the study of adsorption in HSE06+D4 (starting from r2SCAN's structures) run on wolframite-type scandium tantalate, (11-1) slab finished: ΔE_ads(OH) at the HSE06-D4 level = 1.73 eV
the study of adsorption in HSE06+D4 (starting from r2SCAN's structures) run on B-site ordered inverse spinel NFO (P4122), (001) slab, slab: large finished: ΔE_ads(OH) at the HSE06-D4 level = 0.098 eV
the study of adsorption in HSE06+D4 (starting from r2SCAN's structures) run on rhombohedral InNbO3 (R-3), (0001) slab finished: ΔE_ads(OH) at the HSE06-D4 level = 1.293 eV
the study of adsorption in HSE06+D4 (starting from r2SCAN's structures) run on trigonal Ti3NbGe2C2 (P3m1), (10-10) slab (remark: on one of two sides that nearly tie) finished: ΔE_ads(OH) at the HSE06-D4 level = -1.25 eV